PBE0 predicts that Sn on Hf's site next to interstitial Li in monoclinic HfO2 (space group P21/c) has a binding energy (positive if they attract) (Sn_Hf(0) + Li_i(+1) → Sn_Hf–Li_i(+1)) of 0.21 eV and a binding energy (positive if they attract) (Sn_Hf(-2) + Li_i(+1) → Sn_Hf–Li_i(-1)) of 0.73 eV.